| Compound | Symmetry | Functional | N-type doping limit below the conduction-band bottom [eV] | P-type doping limit above the valence-band top [eV] |
|---|---|---|---|---|
| KCuS | Pnma | the study of doping limits (r2SCAN+rVV10, against HSE06's band edges) | 0.52 | 0.52 |
| ordered AlSb₀.₅As₀.₅ | I4̄2d | the study of doping limits (r2SCAN, against HSE06's band edges) | -0.32 | -0.41 |